Calculated properties

a mean-field microkinetic model on rev-vdW-DF2 (worse than guessing on published processes) predicts that MoSi<sub>2</sub> deposited by thermal ALD (MoF<sub>5</sub> pulse, then SiHCl<sub>3</sub> pulse, then H<sub>2</sub> pulse) on Mo/Si-terminated tetragonal MoSi<sub>2</sub>(110) (doses: 10 Pa for 2 s then 100 Pa for 10 s then 100 Pa for 10 s, with 5 s purges) (remark: this model missed its lab check; growth from the precursor alone may be false; some by-products' volatility is assumed; by-products leave only because the model's crowding weakens their binding; self-limited growth; the outcome rests on a by-product's vapour pressure, which is very unsure) has a net areal density of Mo atoms added per cycle at 100 °C of 4.2 atoms/nm² and a net areal density of Si atoms added per cycle at 100 °C of 8.4 atoms/nm².
harmonic transition-state theory on optB88-vdW//rev-vdW-DF2 gives the reaction SiH3N(CH3)2* → N(CH3)2* + SiH3* on Ni-terminated δ-Ni2Si(100) (axes b < a < c) precovered with 5.7 CO per nm² (in-plane cell area 1.05 nm²) (remark: the same calculation in rev-vdW-DF2 missed its lab check on clean surfaces' barriers; the layer rearranges into a higher form than its reference, and a lower one may exist; an adsorbed state may be short-lived; it may split as it lands; only an estimate, as no saddle converged; may be too fast, as any rise to the separated fragments isn't counted) a log10(k<sub>f</sub>/s⁻¹) at 200 °C of 2.5, a log10(k<sub>f</sub>/s⁻¹) at 300 °C of 4.2 and a log10(k<sub>f</sub>/s⁻¹) at 400 °C of 5.3.
rev-vdW-DF2 predicts that the Cu(100) slab with a single Nb-for-Cu substitution at 3.6 Å depth has a vertical offset of Nb above the highest atoms of the clean substrate of -3.52 angstrom, a displacement Δr of Nb from its nominal lattice site of 0.04 angstrom, a minimum Nb–Cu interatomic distance of 2.59 angstrom, a net Bader charge of Nb of 0.96 e and a largest shift in a host atom's position of 0.16 angstrom.
r2SCAN predicts that an In atom (with a share of the trapped electrons; neighbours O at 2.19, 2.22, 2.29 and 2.38 Å; nearest metal Zn at 2.82 Å; 2.88 Å from the defect) at interstitial H (charge -1; as a hydroxyl; nearest metals Zn at 2.4 Å, Zn at 2.7 Å, Zn at 2.7 Å, In at 2.8 Å and In at 2.9 Å) in amorphous indium-zinc oxide (1:3 In:Zn) (remark: such values missed their lab check, which had only other elements; a learned potential made the glass; it may ionize in a larger cell; metals trap two of the electrons, and in HSE06 such forms are almost never as stable as charge +1; includes a lasting rearrangement of the glass; the sign means little, as η is near 1) has a nuclear quadrupole interaction constant C_Q(¹¹⁵In) of 124 MHz and an EFG tensor asymmetry of 0.79.
harmonic transition-state theory on optB88-vdW//rev-vdW-DF2 gives the reaction Co(Me-amd)2* → Co(Me-amd)* + Me-amd* on Si-terminated CoSi2(111) precovered with 6.1 Co per nm² (1.49 nm² cell, Me-amd: N,N'-dimethylacetamidinate) (remark: the same calculation in rev-vdW-DF2 missed its lab check on clean surfaces' barriers; the barrier may be too high, as the path starts above the reactants' lowest state; DFT didn't follow the whole path; may be too fast, as any rise to the separated fragments isn't counted) a log10(k<sub>f</sub>/s⁻¹) at 200 °C of 5.1, a log10(k<sub>f</sub>/s⁻¹) at 300 °C of 6.7, a log10(k<sub>f</sub>/s⁻¹) at 400 °C of 7.7 and a log10 γ at 300 °C, γ = reaction probability per gas-surface collision of 0.0.
r²SCAN with HSE06 band edges + a polaron self-interaction correction gives Hf-site K (KHf) in zircon-type HfSiO<sub>4</sub> (remark: a charge may not be stable; the host's gap may be too narrow; the carriers probably lie mostly on the host's atoms) a transition level ε(2-/+) measured from the VBM of 0.67 eV and a transition level ε(2-/+) measured down from the CBM of 6.57 eV.
HSE06 on r²SCAN+rVV10 geometries predicts that Mg/Hf co-substituted AlN in the layered hexagonal phase, kept flat, with cation-site fractions of 8.33% and 8.33%, respectively (lattice-matched in plane to wurtzite (0001), biaxially strained by +2%, one SQS supercell (Al<sub>40</sub>Mg<sub>4</sub>Hf<sub>4</sub>N<sub>48</sub>)) (remark: not checked against measurements) has a VBM relative to the wurtzite film's VBM (anion-aligned) of 0.93 eV and a CBM relative to the wurtzite film's CBM (anion-aligned) of 0.20 eV.
r²SCAN with semicore states predicts that an O atom (bonded to 3 In and 1 Zn at 2.06 to 2.27 Å) in amorphous indium gallium zinc oxide with an atomic ratio of In:Ga:Zn = 3:2:1 (quenched structure 5, no defects) (remark: such values missed their lab check; a learned potential made the glass) has a ¹⁷O quadrupolar coupling constant C_Q of 3.08 MHz.
rev-vdW-DF2//r²SCAN+rVV10 gives the etch reaction PbF2(s) + 2 CH3OH(g) → Pb(OCH3)2(g) + 2 HF(g) of solid PbF<sub>2</sub> in Fm-3m (remark: only r2SCAN+rVV10 has a lab check's verdict) a total reaction energy per atom removed of 3.22 eV.
HSE06 predicts that Zn-site Na neighboring an O-site vacancy (NaZn–VO) in wurtzite ZnO in No. 186 (charge 0, spin 1/2, about Cs symmetry, nucleus: Zn with 3 O at 1.93 to 1.94 Å, with the most spin, mean of 2 alike) (remark: this charge is never the stable one; the isotropic part lacks core polarization) has a ⁶⁷Zn Fermi contact parameter a of 108 MHz and a b(⁶⁷Zn) (hyperfine convention A∥ = a + 2b) of 6.88 MHz.
r²SCAN ΔSCF predicts that an In atom (neighbours O at 2.10, 2.16, 2.17 and 2.36 Å; H at 1.85 Å; nearest metal Zn at 2.96 Å; 1.85 Å from the defect) at an O vacancy with one H 3.6 Å away (charge -1; as H on metal; the missing O was bonded to 3 In and 1 Zn; the metals nearest to the vacant site are In at 1.7 Å, In at 2.0 Å, In at 2.3 Å, In at 3.5 Å and In at 3.9 Å) in amorphous indium gallium zinc oxide with an atomic ratio of In:Ga:Zn = 10:1:1 (remark: not checked against measurements; a learned potential made the glass; it may ionize in a larger cell; metals trap two of the electrons, and in HSE06 such forms are almost never as stable as charge +1; without the cell's charged background, about 0.2 eV higher per unit of positive charge) has an In 3d binding energy relative to the average for indium in the defect-free film of 0.18 eV.
RPBE//rev-vdW-DF2 predicts that Al(CH<sub>3</sub>)<sub>2</sub>Cl* dissociation to Al(CH<sub>3</sub>)<sub>2</sub>* + Cl* at the (100) surface of rhodium (remark: this method puts whole depositions too far uphill) has a ΔE<sub>rxn</sub> (species adsorbed separately) of -0.12 eV.